According to PBEsol ΔSCF on r²SCAN+rVV10 geometries, a C atom (in a molecule with no bond to the surface; bonded to 3 H and C) of intact adsorbed EtOH on amorphous SiO2 bearing 4.1 OH groups per square nanometer (at a coverage of 0.69/nm²) (remark: its lab check passed, but had no case like this; one small patch, and a learned potential made the glass; the surface is metastable, as it has a lower form) has a core-level C 1s binding energy (from the vacuum level of the adsorbate-free surface, calibrated to one measured line) of 290.23 eV.